Within ωB97M-V//r²SCAN+rVV10, the reaction SiCl3* → SiCl2* + Cl* (further dissociation; following Si2Cl6 → SiCl3* + SiCl3*; the grafted Si is bonded to one O of the surface; SiCl3 = trichlorosilyl) on m-ZrO2(-111) (clean) (1.33 nm² surface cell) (remark: not checked against measurements; the saddle covers only part of the step) is found to have an activation energy of 0.79 eV and a reverse reaction barrier of 1.01 eV.

Within r²SCAN+rVV10, the etch step F2(g) → 2 F (together on its neighbour Si), with the surface's Si-Si and Si-Ge parted, and Si-Ge formed (the first reaction of F2 near the Si-Si back bond of (*Ge)(*GeH)(*Si)SiH) on hydrogen-passivated Si0.5Ge0.5(100)-2×1 surface with a single H bonded to every dimer atom (near the site: one Si that starts bonded to Si at 2.36, Si at 2.36, Si at 2.39 and Ge at 2.41 Å, 1.22 nm² cell) (remark: this method missed its lab check on barriers; another bond may react more easily; no saddle was found; one random arrangement of the alloy) is found to have an activation energy relative to the start of the reaction path of 0.00 eV.

Within HSE06-D3(BJ)//r²SCAN+rVV10 with a CCSD(T) cluster correction, the etch step (*O)3SiF + HF(g) + H2O(g) → (*O)2SiF2 + *OH + H2O(g) (HF breaking the Si-O back bond, with H2O as the proton's relay; once the site has reacted with 1 HF) on bare α-quartz SiO2(0001), closed by siloxane bridges (1.44 nm² cell) (remark: r2SCAN+rVV10 missed its lab check on barriers) is found to have an intrinsic activation barrier (referenced to the adsorbed reactants) of 0.70 eV, an E(TS) − E(separated reactants) of -0.01 eV and a reverse barrier from the adsorbed products of 0.15 eV.

The reaction N-H* + BCl3 → N-BCl2* + HCl (first ligand exchange) on AlN(10-10), with one NH2 on each top Al and one H on each top N (0.93 nm² cell) was studied in rev-vdW-DF2//r²SCAN+rVV10 (remark: r2SCAN+rVV10 missed its lab check on barriers), where its transition-state energy above the adsorbed reactants equals 0.24 eV, its ΔE‡ relative to separated reactants equals -1.36 eV and its reverse barrier from an intermediate equals 0.20 eV.

The reaction H2O → OH* + H* (dissociative adsorption) on bare Si(100)-p(2×2) with buckled dimers (1.18 nm² supercell) was studied in r²SCAN+rVV10 (remark: this method missed its lab check on barriers; the path was followed in a higher electronic state), where its transition-state energy above the adsorbed reactants equals 0.29 eV, its ΔE‡ relative to separated reactants equals -0.66 eV and its reverse barrier height equals 1.97 eV.

The reaction Si(SiH3)4(g) → Si(SiH3)3* + SiH3* (dissociative adsorption) at the two atoms of one dimer (bare Ge and bare Ge) on otherwise H-covered Ge(001) with a (2×1) reconstruction (2.56 nm² surface cell) was studied in HSE06-D3(BJ)//r²SCAN+rVV10 (remark: r2SCAN+rVV10 missed its lab check on barriers; a lower path may exist), where its transition-state energy relative to the adsorbed state equals 0.80 eV, its apparent activation energy (TS relative to the separated reactants) equals -0.06 eV, its reverse reaction barrier equals 2.60 eV and its effective energy barrier (largest climb from any state to any later state on the path) equals 0.80 eV.

Within r²SCAN+rVV10, the reaction N-W(NtBu)2(NMe2)* + N2H4 → N-W(NtBu)2(NHNH2)* + HNMe2 (co-reactant's ligand exchange; following N-H* + W(NtBu)2(NMe2)2 → N-W(NtBu)2(NMe2)* + HNMe2; the grafted W is bonded to one NH of the surface) on (0001) surface of β-Si3N4 covered with NH2 (6.0 nm⁻²) and NH (6.0 nm⁻²) (1.50 nm² supercell) (remark: this method missed its lab check on barriers) is found to have a transition-state energy above the adsorbed reactants of 0.98 eV, a ΔE‡ relative to separated reactants of 0.47 eV and a reverse barrier from the adsorbed products of 0.87 eV.

The reaction O-H* + O-AlMe2* → (O)2AlMe* + CH4 (later ligand exchange; following O-H* + AlMe3 → O-AlMe2* + CH4; the grafted Al is bonded to two O and one OH of the surface) on hydroxylated monoclinic HfO2(001) surface bearing 7.6 bridging OH per nm² (1.06 nm² supercell) was studied in RPBE//r²SCAN+rVV10 (remark: r2SCAN+rVV10 missed its lab check on barriers), where its activation energy equals 0.57 eV.

The etch step CH3Cl(g) → CH3 (on 1 Ru) + Cl (on 1 Ru) (CH3Cl breaking its C-Cl bond) on bare RuO2(110) (1.18 nm² cell) was studied in RPBE//r²SCAN+rVV10 (remark: not checked against measurements; its electronic state is in doubt; r2SCAN+rVV10's magnetism here may be an artefact), where its ΔE‡ relative to the adsorbed state equals 1.46 eV, its energy of the transition state relative to the isolated reactants equals 1.30 eV and its Ea,rev equals 1.24 eV.

The etch step (*NH)2(*O)SiF + HF(g) + HF(g) → (*NH)(*O)SiF2 + *NH2 + HF(g) (HF breaking the Si-N back bond, with a second HF as the proton's relay) on amorphous Si2N2O with 1.7 NH2, 3.4 OH and 3.4 NH per nm² (at the Si that starts bonded to F at 1.59, O at 1.64, N at 1.69 and N at 1.71 Å, whose 1.71 Å bond breaks, 1.18 nm² cell) was studied in HSE06-D3(BJ)//r²SCAN+rVV10 (remark: r2SCAN+rVV10 missed its lab check on barriers; a higher saddle may lie on the way; a proton is already shared or passed in the adsorbed state; its edge-sharing tetrahedra may be unusually reactive; one patch of a glass that a learned potential made; one site of one small amorphous model; the saddle covers only a later part of the step; the saddle covers only part of the step; the surface is metastable, as it has a lower form), where its intrinsic activation barrier (referenced to the adsorbed reactants) equals 0.90 eV.

Within r²SCAN+rVV10, the reaction In-O + H2 → In-H + H-O of one molecule with one In-O bond in amorphous InGaZnO4 network (at the bond with the lowest TS energy found) (remark: barely checked against measurements; a learned potential made the glass; probably about 0.2 eV too low, to judge by coupled cluster on molecules; the search is unsure in glasses with a metal; reducing the cations instead may be far more favourable) is found to have a reaction barrier measured from the molecule's most stable state beside the bond of 0.20 eV.

Within rev-vdW-DF2//r²SCAN+rVV10, the etch step Cl2(g) → Cl (on 1 Al) + Cl (on 1 O), with the surface's O-Al formed (Cl2 breaking its Cl-Cl bond) on clean (0001) facet of α-Al2O3 (1.37 nm² surface cell) (remark: not checked against measurements) is found to have an activation energy from the initial state of 0.41 eV, an energy of the transition state relative to the isolated reactants of -0.23 eV and an Ea,rev of 0.53 eV.

Within RPBE//r²SCAN+rVV10, the etch step *GaCl2 + *N + HF(g) + H2O(g) → *GaCl2-F + *N-H + H2O(g), where F is shared with Ga (HF splitting its H-F bond over GaCl2 and N, with H2O as the proton's relay) on (0001) surface of GaN with an Cl : top-Ga ratio of 3 : 4 (1.05 nm² surface cell) (remark: not checked against measurements; a higher saddle may lie on the way; other bonds change too; the polar slab has an unscreened field; the saddle covers only a later part of the step) is found to have a ΔE‡ relative to the adsorbed state of 2.52 eV and an energy of the transition state relative to the isolated reactants of 2.43 eV.